Computed values

clean Ru(0001), reaction C4H11OSi* → CH2* + C3H9OSi* at a full inhibitor layer of methoxytrimethylsilane (bound by SiMe3(OMe) → SiC4H11O* + ½ H2; 2.5 per nm²), 1.57 nm² supercell by r2SCAN+rVV10 (remark: an unconfirmed saddle; some of the layer's molecules broke further as it was packed) -> Si-C distance at the transition state (a bond that the reaction breaks) 1.93 Å, lower bound on the transition state's imaginary frequency 93 cm-1
clean Co(0001), reaction C5H14NSi* → CH3* + C4H11NSi* at a full inhibitor layer of (dimethylamino)trimethylsilane (bound by SiMe3(NMe2) → SiC5H14N* + ½ H2; 2.0 per nm²), 1.47 nm² supercell by r2SCAN+rVV10 -> Si-C distance at the transition state (a bond that the reaction breaks) 2.02 Å, lower bound on the transition state's imaginary frequency 118 cm-1, zero-point correction to the activation barrier -0.05 eV
clean Mo(110), reaction C3H10NSi* → CH3* + C2H7NSi* at a full inhibitor layer of hexamethyldisilazane (bound by SiMe3(NHSiMe3) → SiC3H10N* + SiC3H9*; 1.3 per nm²), 1.54 nm² supercell by r2SCAN+rVV10 -> Si-C distance at the transition state (a bond that the reaction breaks) 2.15 Å, lower bound on the transition state's imaginary frequency 333 cm-1, zero-point correction to the activation barrier -0.08 eV